{"formula": "beta-Si3N4", "case": "nearest-neighbor Hf_Si–Si_N pair, global-minimum configuration found for each charge state", "xc": "DD-r²SCAN", "remark": "the pair may not be bound; not checked against measurements", "relaxation volume (charge -1, Fermi level at the valence band top) [Å³]": 14.3, "relaxation volume (charge -1, Fermi level at the conduction band bottom) [Å³]": 12.1, "slope of the formation energy with tensile biaxial strain in the (001) plane (charge -1, Fermi level at the valence band top) [meV/%]": -379, "slope of the formation energy with tensile strain under uniaxial stress along [100] (charge -1, Fermi level at the valence band top, minimum over orientations) [meV/%]": -200, "slope of the formation energy with tensile strain under uniaxial stress along [100] (charge -1, Fermi level at the valence band top, maximum over orientations) [meV/%]": 28}
{"formula": "ZnTe", "sg": "F-43m", "case": "Cl on Te's site next to a vacancy of Zn, charge -1, C3v symmetry, local vibrational mode: the only one, mostly of atoms other than the defect's Cl, in a phonon gap", "xc": "RPBE at r²SCAN's lattice", "remark": "its lab check passed, but had no case like this", "harmonic wavenumber (64-site cell, one k-point) [cm-1]": 150}
{"formula": "Si vacancy defect near the (001) Si/Si2N2O interface", "case": "0.9 Å into the Si from interface 2, at a site bonded to 1 N + 1 O + 2 Si, Fermi level at the VBM of Si, against Si", "xc": "HSE06", "remark": "one site in one model; the carrier is trapped on other atoms nearby; not checked against measurements", "formation energy (charge -1) [eV]": 3.48}
{"formula": "amorphous In-Ga-Zn oxide (In:Ga:Zn = 2:1:3)", "case": "In atom (with a share of the trapped electrons; neighbours O at 2.10, 2.30, 2.30, 2.39 and 2.43 Å; nearest metal In at 2.73 Å; 1.76 Å from the defect) at an O vacancy with one H 2.2 Å away (charge -1; as H on metal; the missing O was bonded to 1 Ga and 2 Zn; the metals nearest to the vacant site are In at 1.6 Å, In at 1.8 Å, Ga at 2.5 Å, Zn at 2.6 Å and Zn at 3.2 Å)", "xc": "HSE06 ΔSCF on r²SCAN geometries", "remark": "not checked against measurements; a learned potential made the glass; the structure isn't a minimum in HSE06; metals trap two of the electrons, and in HSE06 such forms are almost never as stable as charge +1; includes a lasting rearrangement of the glass; without the cell's charged background, about 0.2 eV higher per unit of positive charge", "core-level In 3d binding-energy shift (relative to its element's mean in the defect-free film) [eV]": -0.25}
{"formula": "wurtzite GaN", "case": "nearest-neighbor Sc_Ga–H_i pair, charge -1, atom: Sc with 1 H at 1.86 Å and 4 N at 2.08 to 2.14 Å, part of the defect", "xc": "r2SCAN", "Bader charge of Sc (ground state) [e]": 1.86}
{"formula": "short-circuited metal/ferroelectric/metal stack of wurtzite Al0.67Sc0.33N (0001) on Pt(111), topped by Pd(111)", "case": "8 cation planes thick, ordered alloy with zigzag chains of the rarer cation, fcc Pt and fcc Pd strained to fit the film, abrupt single-domain model, at the bottom electrode", "xc": "LDA on r²SCAN+rVV10 geometries", "remark": "the same calculation in r2SCAN+rVV10 missed its lab check; includes any change in the interface's bonding", "change in the electron barrier on polarization switching (pointing away from the electrode minus toward it) [eV]": -0.29}
{"formula": "gaseous BBr3(NHMe2)", "case": "name: tribromo(dimethylamine)boron", "xc": "binary-encounter-Bethe (BEB) theory on Hartree-Fock orbitals with an ωB97M-V threshold", "remark": "not checked against measurements", "electron-impact ionization rate coefficient (Maxwellian electrons, kT = 2 eV) [m³/s]": 6.9e-16, "electron-impact ionization rate coefficient (Maxwellian electrons, kT = 3 eV) [m³/s]": 5.4e-15, "electron-impact ionization rate coefficient (Maxwellian electrons, kT = 5 eV) [m³/s]": 3.3e-14, "electron-impact ionization rate coefficient (Maxwellian electrons, kT = 10 eV) [m³/s]": 1.6e-13}
{"formula": "wurtzite AlN", "case": "nearest-neighbor Be_Al–Zr_Al pair, charge +1, spin 1/2, about C1 symmetry, nucleus: N with 4 Al at 1.89 to 1.90 Å, 2.88 Å from the atom with the most spin", "xc": "HSE06", "net p spin on the atom (in its PAW sphere) [electrons]": 0.034}
{"formula": "gaseous Pt(acac)", "case": "name: (acetylacetonato)platinum", "xc": "binary-encounter-Bethe (BEB) theory on G0W0 levels//ωB97X-D3(BJ)", "remark": "not checked against measurements", "peak total electron-impact ionization cross section [Å²]": 24.5, "electron energy at the peak of the ionization cross section [eV]": 76}
{"formula": "Pt(CH2CHCH2)2 adsorbed on the Pt(111) surface", "xc": "rev-vdW-DF2", "shortest bond from adsorbate Pt to surface Pt [Å]": 2.60, "shortest bond from adsorbate C to surface Pt [Å]": 2.10, "longest Pt-C bond length within the adsorbate [Å]": 2.21, "longest C-C bond length within the adsorbate [Å]": 1.50}
{"formula": "Na_1 on clean MgO(100)", "xc": "HSE06+D3(BJ)//r²SCAN+rVV10", "remark": "the same calculation in r2SCAN+rVV10 missed its lab check on metal adatoms", "adsorption energy from the free atom (negative if bound) [eV]": -0.510}
{"formula": "Ge4Se3S", "sg": "P-1", "case": "Te on Se's site, an ordered alloy, on the 2i site with 3 Ge neighbours at a mean 2.56 Å", "xc": "r²SCAN+rVV10", "Bader charge of the Te atom (defect charge 0) [e]": -0.39}
{"formula": "Ta-doped Σ13 (320)[001] symmetric tilt grain boundary in fcc Cu", "case": "replacing the most tightly squeezed copper atom, one solute atom for every 0.69 nm²", "xc": "r2SCAN", "remark": "this method missed its lab check", "segregation energy from a substitutional site in bulk Cu (negative if bound) [eV]": 0.28}
{"formula": "clean (110) surface of GaAs strained in-plane by −3.0%", "case": "reaction Ga(CH3)3(g) → Ga(CH3)2* + CH3* (dissociative adsorption; Ga(CH3)2 goes to the As atom and CH3 to the Ga atom) at two bonded surface atoms (bare Ga and bare As), A = 1.27 nm² per surface cell", "xc": "r²SCAN+rVV10", "remark": "this method missed its lab check on barriers; no saddle was found; the barrier from the intact adsorbed state is unknown", "activation barrier (from the start of the path) [eV]": 0.00}
{"formula": "Ni4 supported on trimethylsilylated α-cristobalite SiO2(101) with OSiMe3 and OH surface densities of 2.4 and 2.4 nm⁻², respectively", "case": "most stable three-dimensional or standing geometry", "xc": "r²SCAN+rVV10", "remark": "may include a change of the surface itself; an atom lies within the surface", "shortest Ni-Ni distance within the cluster [Å]": 2.24, "shortest distance to a surface H atom [Å]": 1.81, "net Bader charge on the cluster [e]": 0.19, "net Hirshfeld spin moment on the cluster [μB]": 3.8, "adhesion energy against the free cluster frozen in this shape (positive if bound) [eV]": 2.64}
{"formula": "wet-etch step in which aqueous HF2⁻ breaks the Si-O bond of the SiO2 cluster model SiF3-OSiH3", "case": "1 M etchant, 2 more waters treated explicitly, associative channel", "xc": "ωB97M-V/SMD//B3LYP-D4", "remark": "this method missed its lab check; no saddle was found, so a constrained structure stands in for it", "Gibbs energy of the first transition state relative to the separated reactants (Si-F forms, 25 °C) [kJ/mol]": 26.2}